Computed values

AlB2-type hafnium diboride was studied in RPBE, where its mean density of states in a window of roughly ±0.4 eV centred on EF equals 0.089 states/eV per atom. rock-salt tantalum carbide (Fm-3m) was studied in LAK (remark: doubtful), where its mean density of states in a window of roughly ±0.4 eV centred on EF equals 0.278 states/eV per atom. Within DFT (LDA), titanium trialuminide (Fmmm) is found to have a mean density of states in a window of roughly ±0.4 eV centred on EF of 0.456 states/eV per atom. Within DFT-PBE, In2SbN (P-4m2) is found to have a mean density of states in a window of roughly ±0.4 eV centred on EF of 0.441 states/eV per atom.